compound  system  functional  remark  Bader charge of P (ground state) [e]  Bader charge of P (with the core hole, counting its charge) [e]
bare InP (110) substrate  surface P atom (bonded to 3 In, and to O of the adsorbate; 0.2 Å below the adsorbate-free surface's top heavy atom) beside reacted H2O2 (split into O (on P) and H2O (on In)), surface coverage 0.68 nm⁻²  r2SCAN on r2SCAN+rVV10 geometries  other products may be lower  0.49  0.29